Computed values

Within TASK, interstitial Zn near the interface in model 2 of a-SiO2 on a-InGaZnO4 (z = 0.7 Å into a-SiO2 (z = 0 at interface 1), nearest bonded atoms 4 O at q = +2 and 4 O at q = 0) (remark: one site in one model; a metastable level in HSE06; includes a wider rearrangement of the stack; not converged with the cell's size; the same calculation in HSE06 missed its lab check) is found to have a defect level (+2/+1) above E_V of a-InGaZnO4 of 1.51 eV and a defect level (+1/0) above E_V of a-InGaZnO4 of 1.32 eV.

O-site N with added F close to the a-Al2O3/a-InGaZnO4 interface (within non-crystalline InGaZnO4, 0.2 Å from interface no. 1) was studied in DFT-HSE06 (remark: one site in one model; the glass itself may hold the carrier; includes a wider rearrangement of the stack; an unsure charge correction; its depth differs with its charge; this method missed its lab check), where its defect level (+6/+4) above E_V of a-InGaZnO4 equals 0.90 eV.